HSE06 predicts that rhombohedral Mg2GaSbO6 in R3 has a cell volume per atom of 10.3 Å^3/atom.